We ran r2SCAN on NbHf₄N₄ in #87 and found that its N(E) within ~0.2 eV of EF is 0.300 states/eV per atom, its Voigt–Reuss–Hill shear modulus is 153.1 GPa, its Hill-averaged Young's modulus is 382.4 GPa, its elastic modulus C11 is 476.9 GPa, its elastic modulus C12 is 176.6 GPa and its elastic modulus C13 is 119.6 GPa.

When a two-dimensional crystal of PbI₂ (lead iodide) (strained +0.5% along both in-plane axes) is calculated with LDA, the directionally averaged hole effective mass (harmonic mean) is 0.948 m0.

We ran MACE-MPA-0 (machine-learned potential) on Rb5CuAs2 in R-3m and found that its bulk modulus B0 is 15 GPa.

We ran mBJ on ordered Al₀.₈Ga₀.₂P in #82 and found that its directionally averaged hole effective mass (harmonic mean) is 0.393 m0.

We ran r2SCAN on Cd3ZnSe4 in R3m and found that its Debye temperature (elastic) is 197.3 K.

We ran WC on LaAlTa2O8 in P2 (remark: doubtful: it includes the strain energy of another functional's geometry) and found that its formation energy is -3.00 eV atom⁻¹.

We ran HSE06 on AlPtMg₂ in #194 and found that its elastic modulus C33 is 132.5 GPa, its elastic modulus C44 is 58.40 GPa, its Poisson's ratio (Voigt–Reuss–Hill average) is 0.270, its aggregate compressional wave velocity VP is 5.108 km s⁻¹, its aggregate shear-wave velocity VS is 2.869 km s⁻¹ and its Debye temperature (elastic) is 364.6 K.

We ran PBEsol on ordered In₀.₅Sc₀.₅N in #156 (remark: doubtful) and found that its static dielectric constant is 38.0.